HSE06 ΔSCF on r²SCAN geometries predicts that the metal atom (of those within 4 Å) whose 1s level changes most at an O vacancy (charge +2) in a-InGaZnO4 obtained at a quenching rate of 3 K ps⁻¹ (remark: not checked against measurements; a learned potential made the glass; some sites aren't minima in HSE06; some sites include a lasting rearrangement of the glass) has a scatter (1σ) of the core-level Ga 2p binding-energy shift (over 6 sites where that is Ga) of 0.58 eV.
ωB97M-V//r²SCAN+rVV10 predicts that MoO2Cl2 adsorbed on a full inhibitor layer of benzenethiol (bound by PhSH + NH2* → C6H5S* + NH3; 3.4 per nm²), less one molecule per cell, on amorphous Si3N4, surface groups: 4.3 NH2/nm² + 4.3 NH/nm² (simulation cell cross-section 1.16 nm²) (remark: not checked against measurements; one patch of a glass that a learned potential made; the slab has a lower form) has a molecular adsorption energy (negative if bound) of -1.00 eV.